dissociation of adsorbed Mo(OH) into adsorbed MoO and H on Mo(110); harmonic transition-state theory on r²SCAN+rVV10//rev-vdW-DF2 (remark: the same calculation in rev-vdW-DF2 missed its lab check on barriers); log10 of the forward rate constant in s⁻¹ (200 °C) 7.7; log10 of the forward rate constant in s⁻¹ (300 °C) 8.6; log10 of the forward rate constant in s⁻¹ (400 °C) 9.2; log10 of the backward rate constant in s⁻¹ (300 °C, per site at unit coverages) -2.2
dissociation of adsorbed CH$_{2}$CHCCH$_{2}$O into adsorbed CHCHCCH$_{2}$O and H on Ru(10$\bar{1}$5); harmonic transition-state theory on RPBE//rev-vdW-DF2; log10 of the forward rate constant in s⁻¹ (200 °C) 9.9; log10 of the forward rate constant in s⁻¹ (300 °C) 10.5; log10 of the forward rate constant in s⁻¹ (400 °C) 10.8; log10 of the backward rate constant in s⁻¹ (300 °C, per site at unit coverages) 7.0
reaction Rh(CH$_{2}$CHCH$_{2}$)$_{3}$* + O* → Rh(CH$_{2}$CHCH$_{2}$)$_{2}$* + CH$_{2}$CHCH$_{2}$O* on the Rh(111) surface; harmonic transition-state theory on rev-vdW-DF2 (remark: this method missed its lab check on barriers; a lower path, on which other bonds change too, may exist; only an estimate, as no saddle converged); log10 of the forward rate constant in s⁻¹ (200 °C, per site at unit coverages) 10.5; log10 of the forward rate constant in s⁻¹ (300 °C, per site at unit coverages) 10.9; log10 of the forward rate constant in s⁻¹ (400 °C, per site at unit coverages) 11.1; log10 of the backward rate constant in s⁻¹ (300 °C, per site at unit coverages) -4.6